{"formula": "solid Ga(iPr-guan)(NMe2)2", "case": "molecular crystal, space group P21/c, 4 formula units per primitive cell", "xc": "PBE0-D4//rev-vdW-DF2", "remark": "the same calculation in rev-vdW-DF2 missed its lab check on differences between like compounds", "static-lattice sublimation energy [kJ mol⁻¹]": 99.4, "subl. enthalpy (298 K, ΔE_static − 2RT approximation) [kJ mol⁻¹]": 94.5, "van der Waals (D4) contribution to the static-lattice sublimation energy [kJ mol⁻¹]": 107.2}
{"formula": "solid Hf(C8H13O3)2(OiPr)2 (C8H13O3 has SMILES CC([O-])=CC(=O)OC(C)(C)C)", "case": "molecular crystal, space group C2/c, 2 formula units per primitive cell", "xc": "r2SCAN-D4//rev-vdW-DF2", "remark": "the same calculation in rev-vdW-DF2 missed its lab check on differences between like compounds", "static-lattice sublimation energy [kJ mol⁻¹]": 122.2, "ΔH_sub(298 K) [kJ mol⁻¹]": 118.6, "van der Waals (D4) contribution to the static-lattice sublimation energy [kJ mol⁻¹]": 86.0}
{"formula": "solid Ti(C13H14)(OMe)(Me) (C13H14 has SMILES CC(C)(c1ccc[cH-]1)c1ccc[cH-]1)", "case": "molecular crystal, space group P21/c, 4 formula units per primitive cell, hypothetical packing copied from the Zr analogue", "xc": "r2SCAN+rVV10//rev-vdW-DF2", "remark": "the same calculation in rev-vdW-DF2 missed its lab check on differences between like compounds", "static-lattice sublimation energy [kJ mol⁻¹]": 118.1, "subl. enthalpy (298 K, ΔE_static − 2RT approximation) [kJ mol⁻¹]": 113.1}
{"formula": "sublimation Ga2(tBu)4(C2H4N)2(s) → Ga2(tBu)4(C2H4N)2(g) (C2H4N has SMILES [CH-]=NC)", "case": "molecular crystal, space group P21/c, 2 formula units per primitive cell", "xc": "r2SCAN+rVV10//rev-vdW-DF2", "remark": "the same calculation in rev-vdW-DF2 missed its lab check on differences between like compounds", "static-lattice sublimation energy [kJ mol⁻¹]": 138.9, "subl. enthalpy (298 K, ΔE_static − 2RT approximation) [kJ mol⁻¹]": 133.9}